Relaxed structures from a DFT study of the reaction SiH3CH3* → CH3* + SiH3* on Si-terminated C54-TiSi2(111) precovered with 5.9 I per nm²

They can include metastable forms and reference structures, such as a clean host or a free molecule. Learned potentials proposed many of the starting structures, and made any amorphous part.

A slab (I8Si48Ti24), relaxed in rev-vdW-DF2 with the first 30 atoms held:
80
Lattice="11.8869 0 0 -3.2621 11.4608 0 0 0 25" pbc="T T F"
Si 0.07 2.651 6
Si 6.014 2.651 6
Si 2.945 6.471 6
Si 8.889 6.471 6
Si -0.123 10.292 6
Si 5.82 10.292 6
Si 3.042 1.896 6.934
Si 8.986 1.896 6.934
Si -0.026 5.716 6.934
Si 5.917 5.716 6.934
Si 2.849 9.536 6.934
Si 8.792 9.536 6.934
Ti 5.072 0.384 7.256
Ti 11.016 0.384 7.256
Ti 2.004 4.204 7.256
Ti 7.947 4.204 7.256
Ti -1.065 8.024 7.256
Ti 4.879 8.024 7.256
Ti -0.968 3.448 8.19
Ti 4.975 3.448 8.19
Ti 1.907 7.269 8.19
Ti 7.85 7.269 8.19
Ti -1.162 11.089 8.19
Ti 4.782 11.089 8.19
Si 1.062 1.936 8.512
Si 7.005 1.936 8.512
Si 3.937 5.757 8.512
Si 9.88 5.757 8.512
Si 0.868 9.577 8.512
Si 6.812 9.577 8.512
Si 3.981 1.228 9.438
Si 9.893 1.203 9.437
Si -2.163 8.857 9.424
Si 3.78 8.878 9.434
Si 0.91 5.035 9.456
Si 6.83 5.042 9.452
Si 2.914 3.471 9.713
Si 8.829 3.465 9.704
Si -0.168 7.284 9.723
Si 5.753 7.308 9.74
Si 2.716 11.121 9.733
Si 8.627 11.1 9.716
Si -0.036 2.705 10.492
Si 2.822 6.496 10.48
Si 8.791 6.495 10.467
Si -0.219 10.358 10.494
Si 5.909 2.687 10.6
Si 5.759 10.313 10.653
Ti 1.98 1.168 11.085
Ti 7.937 1.154 11.109
Ti -1.072 4.973 11.097
Ti 4.848 4.977 11.123
Ti 1.791 8.789 11.113
Ti 7.806 8.761 11.09
Ti 1.879 4.242 11.947
Ti 10.902 0.322 12.007
Ti 4.965 0.496 11.976
Ti 7.838 4.172 11.959
Ti -1.15 8.037 11.954
Ti 4.834 8.151 12.024
Si 3.84 2.73 12.144
Si 3.627 10.362 12.134
Si 9.845 2.668 12.234
Si 6.688 6.482 12.28
Si -2.226 10.315 12.283
Si 0.73 6.486 12.353
Si 0.29 2.429 12.839
Si 9.002 6.41 12.794
Si 3.08 6.475 12.806
Si 0.122 10.089 12.827
Si 5.952 2.944 13.187
Si 5.619 10.784 13.253
I 9.117 3.813 14.652
I 5.913 7.579 14.661
I 8.693 10.99 14.715
I 1.542 3.578 14.845
I -0.24 7.359 14.768
I 1.103 11.391 14.815
I 5.407 3.463 15.645
I 4.946 11.362 15.642
